rhombohedral Hf4C3O (space group R-3m) | GGA-PBEsol | lowest optical phonon at the zone centre (negative if imaginary): 75.46 cm⁻¹
monoclinic C5H8F4N2O (space group C2/c), at 2 GPa | PET-OMat-S+D3(BJ) (machine-learned potential) | lowest optical phonon at the zone centre (negative if imaginary): 55.58 cm⁻¹
Ga3AlBP5 (space group R3m) | PET-OMat-S (machine-learned potential) | lowest optical phonon at the zone centre (negative if imaginary): 60.27 cm⁻¹
orthorhombic TaV4Mo (space group Cmmm) | PET-OMat-S (machine-learned potential) | lowest optical phonon at the zone centre (negative if imaginary): 129.6 cm⁻¹
orthorhombic Ba4CuAgSi6 (space group Fmm2) | SevenNet-0 (machine-learned potential) | lowest optical phonon at the zone centre (negative if imaginary): 45.14 cm⁻¹
Ir4Zn3Sn (space group I4/mmm) | DFT-LDA | lowest optical phonon at the zone centre (negative if imaginary): 93.20 cm⁻¹
Nb2CoSb (space group P21/m) | GGA-PBEsol | lowest optical phonon at the zone centre (negative if imaginary): 78.41 cm⁻¹
TaNiGa (space group P-62m) | SevenNet-l3i5 (machine-learned potential) (remark: doubtful: it relaxed to a cell whose proportions differ from the given one's by over 8%) | lowest optical phonon at the zone centre (negative if imaginary): 73.27 cm⁻¹
tetragonal ScRu2Sb2 (space group I4/mmm) | PET-MAD-S 1.6 (machine-learned potential) | lowest optical phonon at the zone centre (negative if imaginary): 51.66 cm⁻¹
orthorhombic Pt3RuNi4 (space group Pmm2) | GGA-PBEsol | lowest optical phonon at the zone centre (negative if imaginary): 57.67 cm⁻¹
orthorhombic HfFeH (space group Pmma) | SevenNet-l3i5 (machine-learned potential) | lowest optical phonon at the zone centre (negative if imaginary): 91.53 cm⁻¹
orthorhombic Si2GeSn (space group Pmm2), +4.5% biaxial (001) strain at constant perpendicular cell length | DFT-LDA | lowest optical phonon at the zone centre (negative if imaginary): 83.97 cm⁻¹
cubic ZrRhAgSn (space group F-43m) | GGA-PBEsol | lowest optical phonon at the zone centre (negative if imaginary): 94.94 cm⁻¹
CaNiSi2 (space group Cmcm) | HISS | lowest optical phonon at the zone centre (negative if imaginary): 119.0 cm⁻¹
tetragonal Sc3Au2Ga (space group P4/mmm) | SevenNet-l3i5 (machine-learned potential) | lowest optical phonon at the zone centre (negative if imaginary): 43.52 cm⁻¹
PdSnF6 (space group R-3m) | PET-MAD-S 1.6 (machine-learned potential) | lowest optical phonon at the zone centre (negative if imaginary): -90.87 cm⁻¹
rhombohedral Ca2Ir3Sn (space group R-3m) | MACE-MPA-0 (machine-learned potential) | lowest optical phonon at the zone centre (negative if imaginary): 47.74 cm⁻¹
orthorhombic C2Cl4N3P (space group Cmcm), at 8 GPa | r2SCAN+D3(BJ) | lowest optical phonon at the zone centre (negative if imaginary): 41.58 cm⁻¹
Nb3Ru4Ge4 (space group Immm) | SevenNet-l3i5 (machine-learned potential) (remark: doubtful: it relaxed to a cell whose proportions differ from the given one's by over 8%) | lowest optical phonon at the zone centre (negative if imaginary): 43.75 cm⁻¹
COTe (space group R3m), at 2 GPa | r2SCAN+D3(BJ) | lowest optical phonon at the zone centre (negative if imaginary): 108.6 cm⁻¹
tetragonal Pb4Ga4GeS12 (space group P-421c), ε_biax = +1.2% in the (001) plane | GGA-PBEsol | lowest optical phonon at the zone centre (negative if imaginary): 26.53 cm⁻¹
orthorhombic Zr3Co4Ge4 (space group Immm) | PET-OMat-S (machine-learned potential) | lowest optical phonon at the zone centre (negative if imaginary): 61.78 cm⁻¹
rhombohedral MnFeCoNi (space group R3m) | PET-OMat-S (machine-learned potential) | lowest optical phonon at the zone centre (negative if imaginary): 106.6 cm⁻¹
CrMnCo4Al2 (space group R-3m) | PET-OMat-S (machine-learned potential) | lowest optical phonon at the zone centre (negative if imaginary): 158.1 cm⁻¹